Calculated properties

PBEsol gives Sr3Ga3Ge2TaO14 (P321) (+3% biaxial strain in the (0001) plane) a volume of 14.0 Å³ per atom.
BEEF-vdW gives Hf2NbTe6 (#12) a volume of 31.5 Å³ per atom.